Calculated properties

[WC] orthorhombic magnesium germanium nitride, C at the N position (site 2 of 2), dopant: C, 12.5%: net magnetic moment of the simulation cell (spin only) = 1 Bohr magnetons, maximum atom-resolved spin moment = 0.396 Bohr magnetons